Simulation summary

Compound  Symmetry  System  Theory  Remark  Result
Al  Fm-3m  (110) in-plane biaxial strain of -3.6%, no out-of-plane cell relaxation  DFT-LDA  doubtful: it includes the strain energy of another functional's geometry  energy relative to the unstrained cell -0.269 meV/atom
Zn3S2Se  I-4m2  -1% biaxial strain in the (001) plane  PET-OMAD-S (machine-learned potential)  -  energy relative to the unstrained cell 1.094 meV/atom; mean in-plane stress, positive in tension -0.872 GPa
Ge2Si3C3Sn2  R3m  +2% biaxial strain in the (0001) plane, other dimensions held  PET-OMat-S (machine-learned potential)  -  energy relative to the unstrained cell 9.604 meV/atom; mean in-plane stress, positive in tension 4.268 GPa
SiO2  I4/mmm  +1% biaxial strain in the (001) plane  MACE-MPA-0 (machine-learned potential)  -  energy relative to the unstrained cell 1.804 meV/atom; mean in-plane stress, positive in tension 1.616 GPa
SiSnTe  P4/nmm  +2.4% (001) biaxial strain  r²SCAN+rVV10  doubtful  energy relative to the unstrained cell 11.61 meV/atom
O$_2$Ti (anatase)  -  -2.25% uniaxial deformation along [001], cell otherwise fixed  Buckingham (force field)  -  energy relative to the unstrained cell 3.776 meV/atom; uniaxial stress, positive in tension -4.807 GPa
ordered Na$_2$Mo$_{0.5}$W$_{0.5}$O$_4$  F-43m  +2.4% uniaxial deformation along [110]  DFT (r2SCAN)  -  energy relative to the unstrained cell 1.899 meV/atom; uniaxial stress, positive in tension 1.951 GPa
Al$_3$C$_5$Zr$_3$  P6$_3$/mmc  (11-20) in-plane biaxial strain of -3.6%, no out-of-plane cell relaxation  PET-OMat-S (machine-learned potential)  -  energy relative to the unstrained cell 50.17 meV/atom; mean in-plane stress, positive in tension -19.65 GPa
1T-HfSe$_2$  P-3m1  (0001) in-plane biaxial strain of +3%, no out-of-plane cell relaxation  optB88-vdW  -  energy relative to the unstrained cell 18.66 meV/atom; mean in-plane stress, positive in tension 3.711 GPa
hexagonal GeSb$_4$Te$_7$  P-3m1  (0001) in-plane biaxial strain of -2.4%, no out-of-plane cell relaxation  rVV10  -  energy relative to the unstrained cell 11.94 meV/atom; mean in-plane stress, positive in tension -2.539 GPa
ordered W$_{0.5}$Mo$_{0.5}$SSe  P-6m2  (0001) in-plane biaxial strain of +3.6%, no out-of-plane cell relaxation  optB86b-vdW  -  energy relative to the unstrained cell 36.44 meV/atom; mean in-plane stress, positive in tension 7.921 GPa
hcp La  P6$_3$/mmc  +1.6% (0001) biaxial strain  DFT-LDA  doubtful  energy relative to the unstrained cell 2.164 meV/atom